Calculated properties

| formula | symmetry | method | result |
|---|---|---|---|
| GdAuAs<sub>2</sub> | Pnma, orthorhombic | r²SCAN | maximum local spin magnetic moment μ<sub>spin</sub> within a sphere 7.04 μB; E(best non-AM order) − E(best AM order) -8.0 meV per magnetic atom |
| BaCo<sub>3</sub>(P<sub>2</sub>O<sub>7</sub>)<sub>2</sub> | P2<sub>1</sub>/c, monoclinic | r2SCAN+U | maximum local spin magnetic moment μ<sub>spin</sub> within a sphere 2.64 μB; mean spin-splitting energy over the uppermost 1 eV of the occupied bands 0.016 eV; average spin splitting in the lowest 1 eV of unoccupied states 0.003 eV; E(best non-AM order) − E(best AM order) 0.8 meV per magnetic atom |
| MgMnRh4Ga2 | P4/mmm | r²SCAN | maximum local spin magnetic moment μ<sub>spin</sub> within a sphere 3.83 μB |
| K<sub>2</sub>PuBr<sub>4</sub>Cl<sub>2</sub> | C2/m, monoclinic | r2SCAN+U | maximum local spin magnetic moment μ<sub>spin</sub> within a sphere 3.91 μB |